First-principles data

bare TiN(100) slab, reaction Mo(CO)6 → Mo(CO)5* + CO* at a full inhibitor layer of benzotriazole (bound by benzotriazole → C6H4N3* + ½ H2; 5.0 per nm²), less one molecule per cell,, A = 1.78 nm², P = 10 Pa by transition-state theory on rev-vdW-DF2//r2SCAN+rVV10 (remark: not checked against measurements; a higher saddle may lie on the way; with estimated vibrations) → activation energy for reaction out of the adsorbed state from the Arrhenius equation at 250 °C 3.76 eV, log10 of the forward rate constant from the adsorbed state (s⁻¹) at 250 °C -25.7, log10 γ (γ = reaction probability per collision) at 250 °C -40.2